An O atom (neighbours Zn at 2.02 Å (which has 4 O), Zn at 2.11 Å (3 O), In at 2.21 Å (5 O), In at 2.29 Å (5 O); 2.33 Å from the defect) at an O vacancy (charge +1; the missing O was bonded to 1 In and 3 Zn; nearest metals Zn at 1.7 Å, Zn at 2.3 Å, Zn at 2.4 Å, In at 2.6 Å and Zn at 3.3 Å) in amorphous In-Zn oxide (In:Zn = 1:5) was studied in r²SCAN (remark: a learned potential made the glass; this form is never the stable one in HSE06), where its s-orbital spin population in the atom's PAW sphere equals 0.009 electrons and its l = 1 projected spin population in the atom's PAW augmentation sphere equals 0.086 electrons.
Within r²SCAN-D4/SMD//B3LYP-D4, the aqueous oxidation of the Si-Si bond of Si(SiH3)(PH2)(OH)-SiH3 (a cluster model of silicon with phosphorus) by H2O2 (stepwise oxidation mechanism, 3 additional explicit waters, etchant concentration 1 mol/L) (remark: this method missed its lab check; the change with temperature is unreliable) is found to have a log10 of the Eyring rate constant per bond (s⁻¹) at 80 °C and 1 M etchant of -3.0.
Within transition-state theory on CCSD(T)//PBE0-D3(BJ), the gas-phase reaction Hf(NMe2)3(NEt2) → Hf(NHEt)(NMe2)3 + C2H4 (remark: not checked against measurements) is found to have a log10(k∞/s⁻¹) at 200 °C of -17.4, a log10(k∞/s⁻¹) at 300 °C of -12.0 and a log10(k∞/s⁻¹) at 400 °C of -8.2.
Within rev-vdW-DF2, Sb in place of one Si atom 1.9 Å below the Si-terminated PtSi(011) surface (axes b < a < c) (remark: run without spin, though it may be magnetic; metastable, as the impurity lies lower away from the site) is found to have a vertical offset of Sb above the highest atoms of the clean substrate of -1.86 Å, a Sb displacement from the ideal lattice site of 0.07 Å, a closest antimony–platinum contact distance of 2.60 Å, a closest antimony–silicon contact distance of 2.97 Å, a partial charge on Sb from Bader analysis of 0.71 e and a maximum displacement of the host atoms of 0.25 Å.
HfI4 adsorbed on a full inhibitor layer of bis(dimethylamino)dimethylsilane (bound by SiMe2(NMe2)2 + H* → SiC4H12N* + C2H7N; 1.7 per nm²) on amorphous HfO₂ surface bearing 6.7 OH groups per nm² (slab cell with a surface area of 1.19 nm²) was studied in ωB97M-V//r²SCAN+rVV10 (remark: not checked against measurements; one patch of a glass that a learned potential made), where its adsorption energy of the intact molecule, negative when bound equals -0.74 eV.
Within r²SCAN, fcc Cu Σ7 (321)[1̄11] symmetrical tilt boundary containing Mg (1 solute atom per 0.96 nm²) (remark: only its sign was checked against measurements) is found to have a Rice-Wang change in work of separation per solute atom, solute left in its as-cleaved position (negative if embrittling) of -0.03 eV and a ΔW_sep (solute at its as-cleaved surface site) of -0.01 J/m2.
3C-SiC (F-43m) with Bi on 0.926% of the Si sites (4.5×10²⁰ cm⁻³) (periodic array of neutral dopants, at the undoped r2SCAN lattice, no spin-orbit coupling) was studied in LAK on r²SCAN geometries (remark: not checked against measurements), where its Fermi level position with respect to the conduction band edge (E_F − E_c) equals 0.293 eV.
the reaction Ni(cyclo[CCHCHCHCH])(NO)* → Ni(NO)* + cyclo[CCHCHCHCH]* on Ni/Si-terminated NiSi(111) was studied in rev-vdW-DF2 (remark: this method puts whole depositions too far uphill), where its reaction energy E_rxn, non-interacting separate adsorbates equals -0.10 eV.
Within HSE06 on r²SCAN geometries, an In atom (neighbours O at 2.06, 2.11, 2.14, 2.14, 2.41 and 2.52 Å; nearest metal Ga at 2.92 Å; 3.45 Å from the defect) at interstitial H (charge 0; as H on metal; nearest metals Ga at 2.2 Å, Ga at 2.9 Å, In at 3.1 Å, Ga at 3.3 Å and Ga at 3.3 Å) in amorphous In-Ga oxide (In:Ga = 1:5) (remark: a learned potential made the glass; the structure isn't a minimum in HSE06; this form is never the stable one in HSE06) is found to have a s-orbital spin population in the atom's PAW sphere of 0.000 electrons, a l = 1 projected spin population in the atom's PAW augmentation sphere of 0.000 electrons and a n_d↑ − n_d↓ in the atom's PAW sphere of 0.000 electrons.
Within HSE06, oxygen vacancy (V_O) close to the interface between amorphous Al₂O₃ and amorphous In₃GaZn₂O₈ (layer: amorphous In₃GaZn₂O₈, distance from interface 1: 1.1 Å, bonded atoms: 1 Ga + 1 In + 1 Zn, Fermi level: VBM of a-In₃GaZn₂O₈, reference: O₂ molecules) (remark: one site in one model; includes a wider rearrangement of the stack; not converged with the cell's size; not checked against measurements) is found to have a formation energy for a defect charge of +1 of 0.76 eV and a formation energy for a defect charge of 0 of 3.60 eV.
gaseous BMe2(OH2) (name: aquadimethylboron) was studied in binary-encounter-Bethe (BEB) theory on Hartree-Fock orbitals with an ωB97M-V threshold (remark: not checked against measurements), where its electron-impact TICS at 50 eV equals 10.6 Å², its electron-impact TICS at 70 eV equals 11.1 Å², its electron-impact TICS at 100 eV equals 10.7 Å², its electron-impact TICS at 200 eV equals 8.40 Å², its electron-impact TICS at 500 eV equals 4.90 Å² and its electron-impact TICS at 1000 eV equals 2.96 Å².
Within PBEsol + Boltzmann transport with a constant relaxation time, ReGa3 in P42/mnm (r2SCAN structure) (remark: the same calculation in r2SCAN missed its lab check on Hall coefficients for a constant mean free path) is found to have an initial slope dρ_H/dB of the ordinary Hall resistivity for B ∥ a at 295 K (negative if electron-like) of 7.33 ×10⁻¹⁰ m³/C, an ordinary part of the weak-field Hall coefficient at 295 K for H//c (R_H < 0 if electron-like) of -20.4 ×10⁻¹⁰ m³/C and an ordinary Hall coefficient R_0 in the weak-field limit at 295 K, averaged over directions (negative for electron-like carriers) of -1.90 ×10⁻¹⁰ m³/C.